At the HSE06 hybrid DFT level, Fe-for-Ga substitution with extra H near the interface of a-SiO2 capping a-InGaZnO4 (model 2) (4.1 Å into the amorphous InGaZnO4 from interface 1) (remark: one site in one model; includes a wider rearrangement of the stack; an unsure charge correction; not checked against measurements) shows a H binding energy relative to interstitial H 5.0 Å into a-InGaZnO4, positive if bound, E_F at the VBM of a-InGaZnO4 of -0.37 eV. According to r²SCAN molecular dynamics, one impact of a neutral 50 eV Ar atom on amorphous Al2O3 (bare surface) (incident along the normal, on a line that passes 0.83 Å from O 1.5 Å below the top and 1.21 Å from Al 1.9 Å below the top, slab at 0 K, depths below the host's highest atom, negative above it) (remark: one trajectory, not a mean; a learned potential made the glass) has a shortest projectile–atom distance in the 26.5 fs snapshot of 1.77 angstrom, a shortest projectile–atom distance in the 36.1 fs snapshot of 2.01 angstrom, a shortest projectile–atom distance in the 70.1 fs snapshot of 2.28 angstrom, a shortest projectile–atom distance in the 113.7 fs snapshot of 2.55 angstrom, a shortest projectile–atom distance in the 217.4 fs snapshot of 2.34 angstrom and a shortest projectile–atom distance in the 298.7 fs snapshot of 2.62 angstrom. At the r²SCAN+rVV10//rev-vdW-DF2 level, the reaction 5 AlH3(N(CH3)3)(g) + ZrBr4(g) → ZrAl3(s) + 2 AlHBr2(g) + 5 N(CH3)3(g) + 13/2 H2(g) (remark: this method missed its lab check, putting depositions too far uphill) shows an E_elec(products) − E_elec(reactants) of 0.60 eV, a free energy of reaction, ΔG_r, at 200 °C and a partial pressure of 1 bar for each gas of -4.13 eV, a free energy of reaction, ΔG_r, at 300 °C and a partial pressure of 1 bar for each gas of -5.04 eV and a free energy of reaction, ΔG_r, at 400 °C and a partial pressure of 1 bar for each gas of -5.95 eV. According to r²SCAN-D4/SMD//B3LYP-D4, HO2⁻ oxidation of the Si–H bond in SiH(NH2)2-H in water (cluster model of H-rich nitride or polysilazane) (3 further explicit waters, etchant at 1 mol/L, multistep oxidation) (remark: this method missed its lab check; the change with temperature is unreliable; probably overstates the barrier, as another protonated group would leave first) has a decadic logarithm of the Eyring–Polanyi rate per bond in s⁻¹ at 80 °C with etchant at 1 mol dm⁻³ of 3.8. According to HSE06 hybrid DFT, the (Sc_Hf + Sc_Hf) complex in ZrHfO4 [Pc] (polar orthorhombic phase, Hf and Zr in alternate (001) planes, charge -1, spin 1/2, about C1 symmetry, nucleus: Sc with 7 O at 2.11 to 2.31 Å, part of the defect, 2.15 Å from the atom with the most spin) (remark: this charge is never the stable one) has a spin density integrated over the atom's Voronoi cell of -0.011 electrons, a site-projected net spin of s character (PAW sphere) of -0.002 electrons, a site-projected net spin of p character (PAW sphere) of -0.003 electrons and an integrated d spin density inside the atomic PAW sphere of -0.011 electrons. According to r²SCAN on HSE06 geometries, the (N_O + Zn_Ga) complex in β-Ga2O3 (charge +3, spin 1/2, on the Ga site with 4 O at a mean 1.84 Å and the O site with 3 Ga at a mean 1.91 Å, about Cs symmetry, nucleus: O with 1 Zn at 1.92 Å and 3 Ga at 1.94 to 2.00 Å, 2.6 Å from the atom with the most spin) (remark: in a test radical the isotropic part was over 25% off the all-electron value) has an isotropic hyperfine parameter a for ¹⁷O of -3.57 MHz and an axial component of the ¹⁷O hyperfine tensor, (A∥ − A_iso)/2 of -4.73 MHz. At the GGA-PBEsol level, the band of the Si-O stretch of O bonded to Mo and Si (mixed with the Si-O stretch of OH bonded to Si; 2 modes per cell) at the reacting site after the step O-H* + (O)2MoCl3* → (O)3MoCl2* + HCl (earlier: MoCl5 binds at O-H and loses Cl as HCl, then the grafted group loses Cl as HCl to another O-H) on a-SiO2 (4.1 OH/nm²) (1.5 nm² cell) (remark: such values missed their lab check in r2SCAN+rVV10; one small patch, and a learned potential made the glass; the product may have lower forms) shows an intensity-weighted centroid of the harmonic frequencies of 921 cm⁻¹. At the r²SCAN+rVV10 level, a Pd_Ga center in GaSb (remark: the spin is unsure) shows a number of unpaired electrons (q = 0) of 1, a number of unpaired electrons (q = -2) of 1, a local magnetic moment on the Pd atom in charge state 0, within its PAW sphere of 0.24 μB and a local magnetic moment on the Pd atom in charge state -2, within its PAW sphere of 0.22 μB. According to r2SCAN meta-GGA, an O atom (bonded to 1 In, 1 Ga and 1 Zn at 1.82 to 2.11 Å) in amorphous multicomponent oxide with In, Ga and Zn cations in a mole ratio of 3:1:1 (defect-free, quenched sample 7) (remark: such values missed their lab check; a learned potential made the glass) has a NQCC C_Q for ¹⁷O of 5.17 MHz and a quadrupole asymmetry parameter η of 0.85. At the DLPNO-CCSD(T)/CBS//B3LYP-D4 plus ωB97M-V/SMD solvation level, the aqueous cleavage of the Si-Si bond of SiH(SiH3)F-SiH3 (a cluster model of silicon) by water (helped by NH3) (3 further explicit waters, etchant at 1 mol/L, associative path) (remark: this method missed its lab check; the change with temperature is unreliable) shows a decadic logarithm of the Eyring–Polanyi rate per bond in s⁻¹ at 80 °C with etchant at 1 mol dm⁻³ of 2.6. According to r2SCAN meta-GGA, Ir on Al's site in Ru2Al3 [I4/mmm] (the lowest of the inequivalent sites) (remark: not checked against measurements) has a solution energy of Ir relative to bulk Ir and bulk Al of 2.10 eV. At the PBEsol on rescaled r²SCAN geometries level, an extra Br atom in amorphous Ta36Si14N50 (in one cell, at the highest saddle of the easiest endless path, with nearby atoms Si 2.30, Ta 2.48, N 2.53, Ta 2.60, N 2.63, Ta 2.70, Ta 3.01 Å away, without zero-point energy) (remark: not checked against measurements; a most stable site has a host atom moved to another place, and a lower one may have been missed; for H in metallic glasses such barriers are mostly above the measured ones; a learned potential made the glass) shows an activation energy for diffusion of 4.22 eV. According to rev-vdW-DF2, an ordered monolayer of the thiol C6H5F9S (R-SH → RS* + H*, R = 1H,1H,2H,2H-perfluorohexyl, H* on a surface anion) on bare anatase TiO2(101) (remark: this kind of calculation missed its lab check; at one density or more, protons moved, so the layer isn't quite the equation's product) has an energetically most favorable coverage on a per-molecule basis (out of 2.07, 2.58 and 3.45) of 2.58 molecules/nm². According to rev-vdW-DF2, the band of the C-H stretch of CH3 bonded to N (the highest in wavenumber of 4 such; 2 modes per cell) at the reacting site after the step Ti(NMe2)4 → Ti(NMe2)3* + NMe2* on Ru(0001) with no preadsorbed species (1.0 nm² cell) (remark: such values missed their lab check in r2SCAN+rVV10; the product may have lower forms) has an intensity-weighted centroid of the harmonic frequencies of 3034 cm⁻¹. At the r²SCAN+rVV10//rev-vdW-DF2 level, a SiH2SiH2 adsorbate on Si-terminated Mo3Si(110) bearing 5.9 O atoms nm⁻² (1.35 nm² cell) (remark: the same calculation in rev-vdW-DF2 missed its lab check on clean surfaces; an adsorbate has partly split) shows a ΔE_f [SiH4(g)/H2(g) reference] of -1.69 eV and a shift in adsorption energy vs. the clean surface (positive if weaker) of 0.32 eV. At the HSE06 on r²SCAN geometries level, a Ga atom (bonded to 5 O at 1.87 to 2.10 Å) in amorphous In-Ga mixed oxide with a molar In-to-Ga ratio of 2:1 (defect-free, quenched sample 4) (remark: such values missed their lab check; a learned potential made the glass) shows a ⁷¹Ga quadrupole coupling C_Q (eQV_zz/h) of 11.8 MHz.